Computed values

When the gas-phase insertion Ru(CH3)Cp(CO)2 + SiF2 → Ru(SiF2CH3)Cp(CO)2 is calculated with ωB97X-D3(BJ), the length of the reacting Ru–C bond in the first reactant is 2.12 Å, the Ru-C Mayer BO (reacting bond, reactant 1) is 0.94 and the Hirshfeld atomic charge on ruthenium in reactant 1 is 0.33 e.